Simulation summary

A neutral Al-on-Sc antisite (site 1 of 3) in ordered Sc0.5In0.375Al0.125N in Pmm2 (cell size N_atoms = 32) was studied in SCAN0, where its calculated widest gap near the Fermi level equals 2.689 eV and its calculated gap between filled and empty levels equals 2.689 eV.

A neutral F vacancy (2-fold site) in K2ZnF4 in I4/mmm (35-atom cell, from the pure elements) was studied in DFT-HSE06 (remark: doubtful: it includes the strain energy of another functional's geometry), where its defect formation energy equals 6.06 eV.

Within DFT-r2SCAN, a neutral Cr-on-vanadium antisite (8-fold site) in V4W3Cr in P4/mmm (32 atoms per supercell, pure elements as reference) is found to have a defect formation energy of 0.28 eV.

A (100)-oriented surface of Pb2CdS3 in Imm2 (film thickness 10.6 Å) was studied in PET-MAD-S 1.6 (machine-learned potential), where its surface energy equals 0.48 J/m2.

Within DFT-r2SCAN, a neutral Ni vacancy (site 2 of 3) in Fe4Ni3 in P-1 (28-atom cell, Fe-rich) is found to have a defect formation energy of 1.91 eV.

A substitutional Cd impurity at the Mg site (next to 4 Pt and 4 Rh) in Mg3RhPt2 in P-3m1 (1 in every 24 substituted) was studied in DFT (LDA), where its density of states within about 0.4 eV of the Fermi level equals 0.249 states/eV per atom.

Within DFT-HSE06, the (100) surface of CaFeO2Cl in C2/m (9.4 Å film) (remark: not the ground state) is found to have a calculated band gap of 2.15 eV.

Within MACE-MPA-0 (machine-learned potential), Sc3Co2Zn in P4/mmm is found to have an elastic constant C44 of 47.23 GPa, a Poisson's ratio (Hill average) of 0.281, a longitudinal speed of sound in a polycrystal of 5.383 km/s, a transverse speed of sound in a polycrystal of 2.971 km/s and an elastic Debye temperature of 386.9 K.

Within PET-OMat-S (machine-learned potential), Nb8Mn in I4/mmm is found to have a volume of 17.5 Å³/atom.

A neutral Nb vacancy (site 1 of 2) in ordered TiTa0.25Nb0.75C2 in C2/m (48 atoms per supercell, pure elements as reference) was studied in optB88-vdW (remark: doubtful: it includes the strain energy of another functional's geometry), where its defect formation energy equals 5.67 eV.

Ca2AgPdZn in C2/c was studied in DFT-r2SCAN, where its mean distance from Pd to its 10 nearest neighbours equals 2.962 Å and its mean distance from Ag to its 10 nearest neighbours equals 2.973 Å.

Within BLYP+D3, a (100)-oriented surface of Ag3AsS4 (silver thioarsenate) in Pmn21 (film thickness 3.9 Å) (remark: doubtful: it includes the strain energy of another functional's geometry) is found to have a surface energy of 0.79 J/m2.

NaRuBi2O6 in R3 was studied in rev-vdW-DF2, where its density of states within about 0.4 eV of the Fermi level equals 0.494 states/eV per atom.

Within DFT-PBEsol, a substitutional Hf impurity at the vanadium site (site 2 of 4) in CaV4O10 in Pm (1 in every 8 substituted) (remark: doubtful: the cell isn't fully relaxed) is found to have a substitution energy of -1.98 eV.

A (100)-oriented surface of BaSrZnP2 in Cmc21 (film thickness 6.4 Å) was studied in DFT-PBEsol, where its electron affinity equals 2.55 eV.

A neutral Ag-on-La antisite in La2AgBi in P4/mmm (cell size N_atoms = 32) was studied in MS0, where its density of states within about 0.4 eV of the Fermi level equals 0.756 states/eV per atom.

A neutral Ti-on-In antisite in TiRuRhIn in F-43m (32 atoms per supercell, pure elements as reference) was studied in r²SCAN+rVV10, where its defect formation energy equals -0.76 eV.

A neutral native O interstitial in BeO (beryllium oxide) in Pm-3n (48-atom supercell, O-rich conditions) was studied in DFT-r2SCAN, where its defect formation energy equals 1.84 eV.

A (11-20)-oriented surface of Ti2Ru3Sb2 in R3m (film thickness 10.9 Å) was studied in r²SCAN+SOC (remark: doubtful: it includes the strain energy of another functional's geometry), where its surface energy equals 1.81 J/m2.

Within DFT-HSE06, a neutral N vacancy in Ba3RuN3 in P63/m (28-atom cell, from the pure elements) (remark: doubtful: it includes the strain energy of another functional's geometry) is found to have a defect formation energy of 0.40 eV.

Within DFT-PBEsol, a (10-11)-oriented surface of Fe8Al3 in R-3m (film thickness 10.3 Å) is found to have a surface energy of 2.66 J/m2.

Within DFT-r2SCAN, a substitutional Cd impurity at the Gd site (site 2 of 2) in Gd2O3 (gadolinia) in Ia-3 (1 in every 16 substituted) is found to have a net spin moment of the cell of 104 μB and a largest spin moment on one atom of 6.908 μB.

A substitutional As impurity at the Sb site (site 3 of 4) in HgGa4Sb4Te in R3m (1 in every 16 substituted) was studied in DFT-HSE06 (remark: doubtful: it includes the strain energy of another functional's geometry), where its substitution energy equals -0.15 eV.

A neutral O vacancy in anti-K2NiF4-type K4OBr2 (35 atoms per supercell, pure elements as reference) was studied in SevenNet-0+D3(BJ) (machine-learned potential), where its defect formation energy equals 3.18 eV.

Within MACE-MPA-0 (machine-learned potential), a neutral As-on-P antisite (site 4 of 4) in ordered NbAs0.125P0.875 in Cmm2 (32 atoms per supercell, pure elements as reference) is found to have a defect formation energy of 0.65 eV.

Within DFT-HSE06, a substitutional Pb impurity at the Al site in Ca3AuAl3Ge2 in P31m (1 in every 9 substituted) is found to have a substitution energy of 0.89 eV.

Within DFT-PBEsol, a (10-10)-oriented surface of Ti2Ge in P-62m (film thickness 6.0 Å) is found to have a surface energy of 2.40 J/m2.

Within HISS, the (100) surface of Y2RhAl4Ge2 in I4/mmm (4.2 Å film) is found to have a density of states within about 0.2 eV of the Fermi level of 0.416 states/eV per atom.

A (001)-oriented slab of MgTaGe (thickness t ≈ 14 Å (ordered-cell indices)) was studied in DFT-r2SCAN, where its work function equals 3.95 eV.

Within PET-MAD-S 1.6 (machine-learned potential), a (001)-oriented surface of Ca2Ag3In2 in C2/m (film thickness 19.6 Å) is found to have a surface energy of 0.85 J/m2.

Within DFT-r2SCAN, a neutral Lu vacancy (8-fold site) in Lu5Tl3 in P63/mcm (32-atom supercell, Tl-rich conditions) is found to have a defect formation energy of 1.85 eV.

Within DFT-r2SCAN, Si substituting for Al in B2 CoAl in Pm-3m (1 in 16) is found to have a substitution energy of 0.21 eV.